First-principles data

rMS-RPBEl predicts that Hf2Pt3Al [R-3m] has a calculated bandgap energy of 0.00 eV.